DFT results

ωB97X-D3(BJ) gives gaseous SbCl5⁺ (doublet, cation of: antimony pentachloride) a center-to-ligand d_min(Sb–Cl) of 2.223 Å, a longest Sb(center)–Cl(ligand) distance of 3.330 Å, a minimum bond angle θ(Cl–Sb–Cl) of 71 deg and a max. bond angle Cl-Sb-Cl of 177 deg.
ωB97X-D3(BJ) gives gaseous SiH2(OMe)⁻ (singlet, anion of: dihydrido(methoxo)silicon) a ZPE of 1.520 eV, a smallest harmonic wavenumber of 154 cm^-1 and a highest normal-mode frequency (harmonic) of 3006 cm^-1.
DFT (r2SCAN) predicts that a Zn atom (bonded to 4 O; 2.95 Å from the defect) at interstitial H (charge -1; as a hydroxyl; nearest metals Ga at 2.3 Å, Zn at 2.4 Å, Ga at 2.7 Å, Ga at 2.8 Å and Zn at 2.9 Å) in amorphous gallium-zinc oxide (1:2 Ga:Zn) (remark: not checked against measurements; a learned potential made the glass; metals trap two of the electrons, and in HSE06 such forms are almost never as stable as charge +1; without the cell's charged background, about 0.2 eV higher per unit of positive charge; with the core hole its sign may differ) has an initial-state ΔBE(Zn 1s) vs. the Zn mean in the defect-free film of -0.25 eV and a ΔE_B(Zn 1s, initial state) with respect to the same site in the defect-free cell of -0.40 eV.
r2SCAN ΔSCF on r2SCAN+rVV10 geometries predicts that an O atom (in O2; bonded to O, and to C of the surface; accepting an H bond from O) of reacted O2 (turned into CH3O2 (with CH3 from the slab, on Si)) on α-cristobalite SiO₂(101) slab terminated by 2.4 Me3SiO and 2.4 OH groups per nm² of surface (areal coverage of 0.61 per square nanometer) (remark: its lab check passed, but had no case like this; one of several forms of this termination; other products may be lower) has an initial-state component of the O 1s binding energy shift with respect to the substrate line of 2.17 eV.
ωB97M-V//ωB97X-D3(BJ) gives the gas-phase dissociation WCl5(OEt)⁺ → WCl4(OEt)⁺ + Cl (remark: not checked against measurements; the ion is at best metastable) an energy of dissociation at 0 K of 0.55 eV.
rev-vdW-DF2//r2SCAN+rVV10 predicts that TaCl₅ on clean anatase TiO₂(101) (molecular adsorbate, areal density 0.86 nm⁻²) (remark: not checked against measurements) has an adsorption energy (negative if bound) of -1.73 eV.
rev-vdW-DF2 gives incoming H atom adsorbed on Ir(111) with 5.0 O per nm² already on the surface (1.61 nm² of surface per periodic cell) (remark: this method missed its lab check on clean surfaces; the clean surface's cell may differ in width) an adsorption energy penalty vs. the clean surface (positive = weaker binding) of 0.10 eV.
DFT-PBEsol gives L12 TiIr₃ (Pm3̄m) (r2SCAN-relaxed structure) a mean Fermi velocity v_F of 5.74 ×10⁵ m/s.
PBE0-D3(BJ)//ωB97X-D3(BJ) gives the gas-phase reaction MoOF4 + Si(OH)2(OSiH3)2 → MoO(OSi(OH)(OSiH3)2)F3 + HF (second reactant: a molecular model of a geminal silanol; surface modeled: silica) (remark: not checked against measurements; the new group bends back onto the metal, which a surface may not allow) an enthalpy of reaction at 298 K of -11.2 kJ/mol.
DFT-PBEsol gives non-polar orthorhombic Hf₀.₅Zr₀.₅O₂ (space group Pbcn) doped with 6.25 cat.% Ti (on a (111) polar-phase template at +3% epitaxial strain, in its own energetically favored orientation, one Hf₁₅Zr₁₅Ti₂O₆₄ quasirandom configuration) (remark: not checked against measurements) a shortest pseudocubic lattice parameter of 5.010 Å, an intermediate pseudocubic lattice constant of 5.174 Å and a longest pseudocubic lattice constant of 5.561 Å.
r2SCAN+rVV10 predicts that fluorinated m-HfO₂(1̄11) (18.3 F/nm²) with adsorbed N₂ (molecular adsorbate, areal density 0.76 nm⁻²) (remark: not checked against measurements; the surface is metastable, as it has a lower form) has an adsorption energy (negative if bound) of -0.22 eV.
DFT (r2SCAN) predicts that a Zn atom (bonded to 4 O; 3.85 Å from the defect) at an O vacancy (charge +2; the missing O was bonded to 1 In, 1 Ga and 2 Zn; nearest metals In at 2.2 Å, Ga at 2.4 Å, Zn at 2.4 Å, Zn at 2.5 Å and In at 3.6 Å) in a-InGaZnO₄ obtained at a quenching rate of 270 K ps⁻¹ (remark: such values missed their lab check; a learned potential made the glass) has a nuclear quadrupole coupling constant C_Q of ⁶⁷Zn of 23.9 MHz and an EFG tensor asymmetry of 0.29.
DFT-PBEsol predicts that the polar Pca2₁ phase of ZrO₂ with 3.12 cat.% La and F on 1.56% of anion sites (zero stress, single Zr₃₁LaO₆₃F SQS, single domain, axis 1 ∥ long axis, axis 3 ∥ P (fluorite reference)) (remark: not checked against measurements) has a stiffness matrix element C44 of 80 GPa, a stiffness matrix element C55 of 79 GPa and a stiffness matrix element C66 of 113 GPa.
rev-vdW-DF2 predicts that an ordered monolayer of the phosphonic acid C18H39O3P (R-PO(OH)2 → RPO3* + H2, R = octadecyl) on bare Mo(110) (3.58 molecules per nm², 1 per cell) has a number of gauche defects in the chains of 0 per cell, a number of adsorbate–surface bonds averaged over the molecules of 5 per molecule and an average O–Mo bond length (molecule–surface) of 2.25 Å.
RPBE//rev-vdW-DF2 gives the elementary step CH₃CH₂CHC* + * → CH₃CHCHC* + H* on Al₃Ti(110) with Al termination (remark: not checked against measurements) a ΔE_r (each adsorbed species calculated separately) of 0.49 eV.
PBEsol on rescaled r2SCAN geometries predicts that a free-standing 1.1 nm thick (111) film of Rh (Fm-3m) (5 atomic layers, with 8 Cl atoms/nm² adsorbed in an ordered layer on the top face, 300 K, current along [10-1]) (remark: not checked against measurements; the adsorbed atoms are so close that they probably repel and overlap) has a ballistic conductance per unit width at E − E_F = -0.2 eV of 23.1 G₀/nm, a ballistic conductance per unit width at E − E_F = -0.1 eV of 22.0 G₀/nm, a ballistic conductance per unit width at E − E_F = +0.1 eV of 21.1 G₀/nm and a ballistic conductance per unit width at E − E_F = +0.2 eV of 21.2 G₀/nm.
PBEsol + Boltzmann transport with a constant mean free path predicts that Pt1 Y2 (Pnma) (after r2SCAN structural relaxation, unit cell with b < a < c) (remark: the same calculation in r2SCAN missed its lab check; so anisotropic that a polycrystal's value can lie far from the mean) has a weak-field ordinary Hall coefficient at 295 K with the magnetic field along the a axis of 0.049 ×10⁻¹⁰ m³/C, a 295 K ordinary Hall coeff. (low field, B along b, − for electrons, + for holes) of -3.67 ×10⁻¹⁰ m³/C, an ordinary weak-field Hall coefficient at 295 K with the field along the c axis (negative for electron-like carriers) of 3.44 ×10⁻¹⁰ m³/C and an orientation-averaged normal Hall coefficient at 295 K (low field, negative for n-type conduction) of -0.062 ×10⁻¹⁰ m³/C.
DFT (r2SCAN) predicts that a Si vacancy near the interface of SiO2 on Si(001) (model 3) (4.8 Å into the Si from interface 2, at a site bonded to 4 Si, Fermi level at the VBM of Si, against Si) (remark: one site in one model; a nearby site is lower; a lower state of another sort isn't counted; not converged with the cell's size; not checked against measurements) has an E_form(q = +1) of 3.32 eV.
ωB97X-D3(BJ) predicts that the addition reaction WOCl₄ + N₂H₄ → W(NH₂NH)(OH)Cl₄ in the gas phase has a distance in the product between the formerly bonded H and N atoms of 4.15 Å, a product Mayer bond order for the broken hydrogen–nitrogen bond of 0.00, a length of the new tungsten–nitrogen bond in the reaction product of 2.01 Å, a W–N Mayer bond order in the product (new bond) of 1.57, a length of the new hydrogen–oxygen bond in the reaction product of 0.97 Å and a H–O Mayer bond order in the product (new bond) of 0.92.
r2SCAN with HSE06 band edges predicts that Mo replacing Al (Mo_Al) in α-aluminium oxide (chemical potentials referenced to the elemental phases) (remark: not checked against measurements) has a formation energy with the Fermi level at midgap of 5.50 eV and a defect charge state q (E_F at midgap) of 0.00 e.
CCSD(T)//ωB97X-D3(BJ) predicts that the gas-phase dissociation SnMe(OH) → Sn(OH) + CH3 (remark: not checked against measurements) has a bond dissociation energy (BDE) at 0 K of 2.47 eV.
CCSD(T)//ωB97X-D3(BJ) predicts that SH⁻ formation from gaseous Hf(SH)₂ by electron-induced ion-pair dissociation, leaving Hf(SH)⁺ (remark: not checked against measurements) has a thermochemical threshold at 0 K of 8.61 eV.
rev-vdW-DF2 predicts that the reaction MoN(CO)* → Mo(CO)* + N* on Mo/N-terminated β-Mo2N(001) (remark: this method puts whole depositions too far uphill) has a ΔE_r (each adsorbed species calculated separately) of 0.17 eV.
DD-PBE0 on HSE06 geometries gives the Au-N pair (Au_Si–N_Si) in elemental silicon (Si) (charge +1, spin 1/2, about C1 symmetry, nucleus: Si with 3 Si at 2.32 to 2.37 Å and 1 Au at 2.42 Å, 4.07 Å from the atom with the most spin) an atomic spin population (Voronoi partitioning) of 0.152 electrons.
hybrid DFT (HSE06) predicts that polar orthorhombic HfO₂ (space group 29) with cation-site Er at 12.5% and compensating O vacancies on 3.12% of the O sublattice (σ = 0, single SQS configuration, Hf₂₈Er₄O₆₂) (remark: not checked against measurements; 4f levels left out) has a calculated VBM–CBM gap (counting any defect levels) of 5.44 eV.
DFT (r2SCAN) gives an excess nitrogen atom in a-WN (in one cell, at the highest saddle of the easiest endless path, with nearby atoms W 1.95, W 2.01, W 2.08, N 2.16, W 2.26 Å away) (remark: a learned potential made the glass) an imaginary vibrational frequency of N in the fixed host (lowest of three modes) of 194 cm⁻¹, a rigid-host ν_vib(N) for the middle of the three modes of 664 cm^-1 and a highest of the three N vibrational frequencies with host atoms fixed of 814 cm^-1.
rev-vdW-DF2 predicts that gaseous Ta(C5Me5)(C7H7) (C7H7 has SMILES C1=CC=C[CH-]C=C1) (from the crystal with space group Pnma, 4 formula units per primitive cell, an ordered model of a disordered crystal) has a permanent dipole moment of 2.98 D and a d_avg(Ta–C) of 2.338 Å.
r2SCAN+rVV10 predicts that a free-standing (011) film of 8 cation layers cut from polar orthorhombic (Pca21) ZrO2 (polar axis c, with 3 × (O replaced by NH) on each face per 38 Å² cell) (remark: not checked against measurements; it may have no barrier to the lower form; only metastable) has a layer-resolved ECoN, cation layer 7 from the positive (P+) polar surface of 6.3 and a layer-resolved ECoN, cation layer 8 from the positive (P+) polar surface of 5.4.
harmonic transition-state theory on optB88-vdW//rev-vdW-DF2 predicts that N₂H₄* dissociation into NH₂NH* + H* on the Ru(0001) surface at an acac coverage of 2.5 nm⁻² (1.59 nm² cell, acac: acetylacetonate) (remark: the same calculation in rev-vdW-DF2 missed its lab check on clean surfaces' barriers; the barrier may be too high, as the path starts above the reactants' lowest state; any barrier to entering the layer is left out) has a log₁₀ of the reaction probability per gas-surface collision at 300 °C, without blocking by the layer of 0.0.
r2SCAN molecular dynamics gives one impact of a neutral 25 eV He atom on clean W(100) (incident along the normal, on a line that passes 1.18 Å from W at the top and 1.37 Å from W 1.5 Å below the top, slab at 0 K, at the moment of the greatest force on the projectile) (remark: one trajectory, not a mean) a F_projectile of 70.9 eV/Å, a r_NN(projectile–W) of 1.06 Å, a depth z of the projectile (z = 0 at the topmost host atom, z > 0 below) of 0.36 Å and a projectile kinetic energy E_k of 3.01 eV.
hybrid DFT (HSE06) gives P replacing N (P_N) in ordered In₀.₁₂₅Al₀.₈₇₅N (Cm) (ordered compound, not a random alloy, Wyckoff site 2a, 4 × Al at d_avg = 1.94 Å) (remark: this charge state isn't settled) a minimum P–Al interatomic distance in charge state 0 of 2.23 Å and a Δr(P) from the lattice site, q = 0 of 0.06 Å.
HSE06 on r2SCAN geometries predicts that a Ga atom (bonded to 4 O at 1.80 to 1.93 Å) in amorphous Ga2O3 (defect-free, quenched sample 1) (remark: such values missed their lab check; a learned potential made the glass) has a nuclear quadrupole coupling constant C_Q of ⁷¹Ga of -18.1 MHz.